Computed values

When Pd8PtSb2 [C2/m] is calculated with r²SCAN, the density of electronic states at ε$_{F}$ is 0.60 per eV per atom. When Na<sub>4</sub>CoPd<sub>3</sub>O<sub>8</sub> [C2/m] is calculated with HSE, the computed E$_{g}$ is 1.6 eV. When HfHg$_{3}$Se$_{2}$Cl$_{6}$ [P$\bar{3}$m1] is calculated with r2SCAN+rVV10, the conduction-band effective mass is 0.97 m0. When LaAuZn3 [Cmcm] is calculated with r²SCAN, the density of electronic states at ε$_{F}$ is 0.79 per eV per atom. We ran r²SCAN on Ba3AuSi2 [P21/c] and found that its V/N is 33 A^3/atom. We ran r²SCAN on MgHgSi2As4 [I-4] and found that its bulk elastic modulus is 67 GPa. When PdRu$_{2}$V [P4/mmm] is calculated with r²SCAN, the formation energy from the elements is -0.1 eV per atom. We ran r²SCAN on Al$_{2}$W$_{3}$V$_{3}$ [R32] and found that its nearest-neighbour V–W distance is 2.44 Å and its nearest-neighbour V–Al distance is 2.71 Å.